[PBEsol+D3] Al2GeO5 (Cmcm), (001) slab, t_film = 9.4 Å: IP = 8.16 eV
[HSE06] CeO2, (111)-oriented film, ≈9-Å-thick layer: IP = 7.21 eV
[HSE06] Ga4InP4As (Cm), (010) slab, t_film = 5.9 Å: IP = 5.73 eV
[MS2] Cd2MgSe3 (P-3m1), (11-20) slab, t_film = 7.9 Å: IP = 5.24 eV
[r2SCAN] PbO2 (Pnma), (001) slab, t_film = 8.5 Å (remark: doubtful: the cells may differ in a second way, such as a distortion that only some of them made, so their differences needn't come from the stated change): IP = 8.26 eV
[HSE06@PBE] NaH (Fm-3m), (001) slab, t_film = 9.6 Å: IP = 4.91 eV
[HSE12s] TiS2I2 (C2/m), sheet, 1 layer: IP = 6.43 eV
[HISS] Gd2Te3 (Pnma), (001) slab, t_film = 11.6 Å: IP = 5.01 eV
[HISS] NaKRbSb (F-43m), (110) slab, t_film = 11.5 Å: IP = 2.83 eV
[PBEsol] ZnGaNO (Pmc21), (010) surface, 16.7 Å film: IP = 5.91 eV
[r2SCAN+D4] ZnHg3CdSe5 (Imm2), (010) slab, t_film = 8.5 Å: IP = 5.62 eV
[HSE06] GaIn3PAs3 (P3m1), (11-20) slab, t_film = 8.4 Å: IP = 5.59 eV
[PBEsol+D3] ordered InAs0.4Sb0.6 (Imm2), (010) slab, t_film = 11.2 Å: IP = 4.62 eV
[r2SCAN] Hf2N2Se (Immm), (100) slab, t_film = 7.1 Å: IP = 4.22 eV
[HSE06] Al3PAs2 (Cmc2_1), (100) slab, t_film = 11.9 Å: IP = 6.02 eV
[LDA] Zn2CdSe3 (P2_1/m), free-standing 2D crystal, 1 monolayer: IP = 6.18 eV